First-principles data

| crystal | space group | system | functional | remark | result |
|---|---|---|---|---|---|
| amorphous InGaZnO4 (cooled at 270 K/ps) | - | Ga atom (bonded to 5 O at 1.81 to 2.12 Å), defect-free, quenched sample 4 | LAK on r2SCAN geometries | such values missed their lab check; a learned potential made the glass; the sign means little, as η is near 1 | ⁷¹Ga NMR quadrupolar coupling parameter C_Q 21.1 MHz |
| elementary step CH3CH2CH2CH2* + * → CH3CH2CH2CH* + H* on Ni(111) | - | - | harmonic transition-state theory on RPBE//rev-vdW-DF2 | - | log10 of the forward rate constant in s⁻¹ at 200 °C 9.4; log10 of the forward rate constant in s⁻¹ at 300 °C 10.1; log10 of the forward rate constant in s⁻¹ at 400 °C 10.6; log10 k_b (s⁻¹ per site, unit coverages) at 300 °C 7.3 |
| amorphous indium-zinc oxide (1:1 In:Zn) | - | In atom (bonded to 5 O at 2.07 to 2.32 Å), defect-free quenched configuration #3 | r2SCAN with semicore states | such values missed their lab check, which had only other elements; a learned potential made the glass | ¹¹⁵In quadrupolar coupling constant C_Q 193 MHz |
| amorphous SiO2 with 4.1 OH per nm² | - | C atom (in a molecule with no bond to the surface; bonded to 3 H and C) of intact adsorbed EtSH, coverage 0.69 per nm² | r2SCAN on r2SCAN+rVV10 geometries | one small patch, and a learned potential made the glass; the surface is metastable, as it has a lower form | ground-state Bader charge of C 0.06 e; net Bader charge of the core-ionized carbon atom, core-hole charge included -1.09 e; gain in QTAIM electron population of the adsorbate due to the core hole (exaggerates the charge transfer) 0.07 |
| Li–Xe pair (neutral atoms, isolated) | - | lowest electronic state found, relative to the separated-atom limit | scalar-relativistic MP2 | not checked against measurements | interaction energy ΔE_int at 0.9 Å 66.32 eV; interaction energy ΔE_int at 1 Å 46.70 eV; interaction energy ΔE_int at 1.1 Å 33.63 eV; interaction energy ΔE_int at 1.2 Å 24.40 eV; interaction energy ΔE_int at 1.3 Å 17.67 eV; interaction energy ΔE_int at 1.4 Å 12.71 eV |
| 4H-SiC (P63mc) with Sb on 0.781% of the Si sites (3.8×10²⁰ cm⁻³) | - | periodic array of neutral dopants, site beside 4 C (hexagonal), at the undoped r2SCAN lattice, site symmetry 3m, no spin-orbit coupling | r2SCAN meta-GGA | not checked against measurements; another form is close in energy, and other methods may prefer it | E_F − E_C (undoped host with the same number of electrons in jellium) 0.212 eV |
| the third transition state in the aqueous cleavage of the B-O bond of B(OH)2-OSi(OH)3 (a cluster model of borosilicate glass) by water (helped by NH4⁺) | - | 3 further explicit waters, etchant at 1 mol/L, associative path; at this point: B-O breaks and H transfer | ωB97M-V/SMD//B3LYP-D4 | - | B-O Wiberg bond order (bond to the leaving group) 0.55; IAO charge on the central B atom 0.89 e; intrinsic atomic orbital (IAO) charge of the departing oxygen -0.85 e |
| wurtzite ZnO | P63mc | niobium-for-zinc substitution, defect charge +3, concentration 1e20 cm⁻³, carrier-phonon scattering not included | PBEsol (partly with r2SCAN force constants) + T-matrix and Boltzmann transport | the same calculation in r2SCAN missed its lab check on dopants that give free carriers; the defect's scattering is probably a little low; the change in the bonds probably reaches beyond the atoms calculated; the longest shear waves are probably too slow | average rate of phonon scattering by defects at 0.5 THz from bond-stiffness changes alone 0.31 ns⁻¹; average rate of phonon scattering by defects at 1 THz from bond-stiffness changes alone 3.1 ns⁻¹ |
| one Y atom on free-standing pristine monolayer 1T-PtS2 | - | - | rev-vdW-DF2 on r2SCAN+rVV10 geometries | not checked against measurements | cross-layer diffusion barrier from the global-minimum site 2.82 eV |
| hydrogen-covered silicon (001)-2×1 surface containing nonrebonded SB steps | - | reaction Si3H8(g) + H* → SiH3* + Si2H6(g) (exchange with a surface group; the molecule's Si atom gives one of its own H atoms to the leaving group, and takes the surface's) at a surface Si atom at a step's edge, 4.73 nm² supercell | RPBE//r2SCAN+rVV10 | not checked against measurements | binding energy before reaction (negative if bound) 0.37 eV; reaction energy after desorption of the gaseous product, relative to the separated reactants 0.25 eV; pre-desorption reaction energy, from separated reactants to adsorbed products 0.43 eV; energy needed to release the adsorbed product into the gas phase -0.19 eV |
| wurtzite AlN carrying Be on the cation sublattice at 2.08% site occupancy and O on the anion sublattice at 2.08% site occupancy | - | zero external stress, random alloy modelled by one Al47BeN47O SQS | r2SCAN+rVV10 | - | open-circuit LA velocity along c, v_L^D 11.21 km/s |
| O interstitial in amorphous In-Ga-Zn-O (In:Ga:Zn = 2:1:3) | - | at a site where it rests at charge 0 as a peroxide ion, with O bonded to In at 2.16 Å, In at 2.25 Å, In at 2.29 Å, and O bonded to Zn at 2.07 Å, Zn at 2.10 Å, Fermi level at the conduction band minimum, against ½O2 | r2SCAN meta-GGA | a learned potential made the glass; not checked against measurements, and a related check on crystals missed; one site in one model | ΔE_f (charge 0) 0.81 eV |
| CH2C* → CH2* + C* on Ni/Si-terminated NiSi(111) | - | - | optB88-vdW//rev-vdW-DF2 | not checked against measurements; the surface itself rearranges | ΔE_r (each adsorbed species calculated separately) 0.37 eV |
| amorphous Al2O3 surface with an OH density of 7.2 nm⁻² | - | reaction Si2H6 → SiH2(SiH3)* + H*, surface cell area 1.11 nm² | ωB97M-V//r2SCAN+rVV10 | r2SCAN+rVV10 missed its lab check on barriers; a lower path may exist; includes a surface proton's move; one patch of a glass that a learned potential made; the saddle may be that of another motion; the slab has a lower form | activation energy from the adsorbed state 1.59 eV |
| In-Ga-Zn oxide (amorphous, 2:2:1 metal atomic ratio) | - | O atom (bonded to 2 In and 1 Ga at 1.83 to 2.20 Å), defect-free quenched configuration #6 | r2SCAN with semicore states | such values missed their lab check; a learned potential made the glass | C_Q(¹⁷O) 3.83 MHz |
| H-covered Ge(110) | - | reaction SnCl2(g) + H* → SnHCl2* (insertion in a surface bond) at a surface Ge atom, 1.36 nm² cell | r2SCAN+rVV10 | not checked against measurements | binding energy before reaction (negative if bound) -0.65 eV; reaction energy relative to the separated reactants -0.68 eV |
| single Zr atom on freestanding graphene with a double vacancy | - | at its adsorption site | r2SCAN+rVV10 | - | Bader effective charge of Zr, positive for electron loss 1.94 e; Zr magnetic moment (Hirshfeld) 0.00 Bohr magnetons; total magnetic moment 0 Bohr magnetons; distance of closest approach between Zr and C atoms 2.16 Å |
| Σ13 (111) twist grain boundary in fcc Ir | - | - | RPBE | the same calculation in r2SCAN missed its lab check | grain boundary formation energy 0.828 J/m2 |
| wurtzite CoO(0001) with 5.7 bridging OH per nm² (a model of cobalt's native oxide) | - | reaction O-H* + Hf(OiPr)4 → O-Hf(OiPr)3* + iPrOH (Hf(OiPr)4 = tetraisopropoxohafnium), 1.40 nm² cell, gas at 10 Pa | transition-state theory on optB88-vdW//r2SCAN+rVV10 | r2SCAN+rVV10 missed its lab check on sticking probabilities; this method nearly closes the oxide's gap | lg(k_rev/s⁻¹), T = 250 °C 12.1; log10 of the fraction of impinging molecules that react at 250 °C 0.0 |
| monoclinic Ga2O3 | - | sulfur-for-oxygen substitution, 3-fold O site (2 Ga_oct neighbors), q = 0, n_def = 1e20 cm⁻³, T = 300 K, BTE-RTA | HSE06 (partly with r2SCAN force constants) + T-matrix and Boltzmann transport | the same calculation in r2SCAN missed its lab check | frequency at which the cumulative κ_L reaches 50% of its total 2.2 THz; phonon MFP Λ at κ_cum/κ_L = 50% 78 nm |
| rutile TiO2 with 2 Al for Ti and 1 O vacancy in 16 formula units | - | lowest arrangement found, (001) film at 0% biaxial strain, space group Fmm2 | r2SCAN+rVV10 | not checked against measurements | total-energy difference (strained minus stress-free cell) 0.0 meV per formula unit; average in-plane stress (tensile positive) 0.0 GPa |
| MoBr4/CH3CH(CH3)OH process for Mo, MoBr4(g) + 2 CH3CH(CH3)OH(g) → Mo(s) + 2 CH3C(CH3)O(g) + 4 HBr(g) | - | - | rev-vdW-DF2 | this method missed its lab check, putting depositions too far uphill | electronic contribution to the reaction energy 2.29 eV; ΔG at 200 °C with each gas at 1 bar -0.24 eV; ΔG at 300 °C with each gas at 1 bar -0.66 eV; ΔG at 400 °C with each gas at 1 bar -1.08 eV |
| Ta(CH3)3Cl2(a) + Si(a) → Ta(CH3)3Cl(a) + SiCl(a) on TaSi2(10-12) (Si-terminated) | - | - | rev-vdW-DF2 | this method missed its lab check; a lower path, on which other bonds change too, may exist | E_a relative to separately adsorbed reactants 1.42 eV |
| FSG (SiOF) with 7 at.% F (modeled as Si36F8O68) | - | one He atom | rev-vdW-DF2 on r2SCAN+rVV10 geometries | not checked against measurements; the glass is a bond-switching model | solution energy E_sol at the lowest-energy site (gas-phase reference, negative = bound, median over 5 simulation cells) -0.06 eV |